Calculated properties

| Compound | Symmetry | Case | observed | Method | Remark | Result |
|---|---|---|---|---|---|---|
| Ti2V2GaS8 | Imm2 | (110) surface, 14.5 Å film | - | PBEsol | - | density of states within about 0.2 eV of the Fermi level 0.409 states/eV per atom; spin polarisation near the Fermi level -1.81 %; largest spin moment on one atom 1.238 μB |
| Sc<sub>2</sub>Hf<sub>3</sub>NbN<sub>6</sub> | C2/m | neutral Sc-on-Hf antisite (ScHf) (site 2 of 2), 36-atom cell | - | PBEsol | - | density of states within about 0.4 eV of the Fermi level 0.261 states/eV per atom |
| Ba<sub>2</sub>Se<sub>3</sub>(010) surface | Cmc2<sub>1</sub> | 4.4 Å film | - | HSE06 | doubtful: it includes the strain energy of another functional's geometry | surface energy 0.18 J/m2 |
| V<sub>3</sub>Cu<sub>2</sub> | I4/mmm | Zn replacing Cu (Zn<sub>Cu</sub>), 1 in 10 | - | LDA | - | density of states within about 0.4 eV of the Fermi level 0.785 states/eV per atom |
| Ti<sub>3</sub>MoC<sub>3</sub>N | Cm | - | - | r2SCAN | - | volume 10.0 Å³/atom |
| MgBeZnTe<sub>3</sub> | P3m1 | - | - | rMGGAC | - | theoretical widest gap near the Fermi level 2.948 eV; theoretical gap between filled and empty levels 2.948 eV |
| Sn<sub>2</sub>Si<sub>9</sub>C | P3m1 | neutral vacant Sn site (VSn) (next to 4 Si), 36-atom cell, from the pure elements | - | HSE06 | doubtful: it includes the strain energy of another functional's geometry | defect formation energy 1.49 eV |
| Na<sub>3</sub>Ba<sub>3</sub>As<sub>2</sub>Bi | - | (10-10) slab, about 7 Å thick (on the ordered crystal's own axes), with Sr for the outermost Ba | - | HLE17 | - | ionization energy 3.02 eV |
| TaNb7As2P6 | Cm | neutral P vacancy (site 1 of 6), 32-atom cell, from the pure elements | - | PBEsol | - | defect formation energy 4.55 eV |
| Ta5VN10 | Amm2 | - | - | HSE06 | doubtful: it includes the strain energy of another functional's geometry | energy of mixing from Ta3N5 and V3N5 in the Cmcm structure 43.92 meV/atom |
| L12 MnPt<sub>3</sub> | Pm-3m | Pb replacing Mn (PbMn), 1 in 8 | - | PBEsol | doubtful | density of states within about 0.4 eV of the Fermi level 0.770 states/eV per atom |
| FrInO<sub>2</sub>(110) surface | I-42d | 6.7 Å film | - | MS-PBEl | - | ionization energy 4.21 eV |
| wurtzite MgSe | - | Co replacing Mg (CoMg), 1 in 24 | undoped MgSe (zinc blende, F-43m): band gap = 4.05 eV (300 K) | HSE06 | - | theoretical widest gap near the Fermi level 3.537 eV; theoretical gap between filled and empty levels 3.537 eV; net spin moment of the cell 3 μB; largest spin moment on one atom 2.640 μB |
| CsBrF6 | R-3m | (11-20) surface, 5.8 Å film | - | HSE06 | - | electron affinity 3.73 eV |
| CsPbCl<sub>2</sub>Br | Cmmm | Tl replacing Pb (TlPb), 1 in 6 | - | r2SCAN | - | substitution energy 1.39 eV |
| Mg<sub>2</sub>Y<sub>2</sub>AgAu<sub>3</sub> | I4mm | - | - | r2SCAN | - | density 9.341 g/cm³; mean distance to the nearest neighbour 2.926 Å; lattice constant a 4.874 Å; lattice constant c 13.85 Å; mean distance from Au to its 14 nearest neighbours 3.189 Å; mean distance from Ag to its 14 nearest neighbours 3.191 Å |
| Zr<sub>4</sub>Ag | I4/m | - | - | EAM (force field) | doubtful: it relaxed to a cell whose proportions differ from the given one's by over 8% | volume 22.2 Å³/atom |
| Ti<sub>4</sub>NbAl<sub>11</sub> | P4mm | neutral vacant Al site (VAl) (site 4 of 7), 64-atom cell, from the pure elements | - | PBEsol | - | defect formation energy 2.42 eV |
| V<sub>2</sub>Mo<sub>13</sub>(110) surface | P-1 | 8.3 Å film | - | r2SCAN+SOC | - | work function 3.73 eV |
| VGa<sub>3</sub> | I4/mmm | - | - | PET-OMat-S (machine-learned potential) | - | bulk modulus 113 GPa |
| InAl<sub>5</sub>As<sub>5</sub>Sb | Cm | neutral vacant As site (VAs) (site 1 of 5), 36-atom cell | - | r2SCAN | - | mean outward shift of the defect site's first shell of neighbours -0.187 Å; largest shift of a host atom 0.669 Å |
| W<sub>3</sub>Se<sub>3</sub>S<sub>2</sub>Te | Cm | - | - | rev-vdW-DF2 | - | theoretical band gap 0.72 eV |
| Tl2MnBr4Cl2 | I4/mmm | - | - | HSE06 | - | theoretical band gap 0.72 eV |
| SrPdSb | I41md | (100) surface, 9.0 Å film | - | LDA | doubtful: it includes the strain energy of another functional's geometry | surface energy 0.97 J/m2 |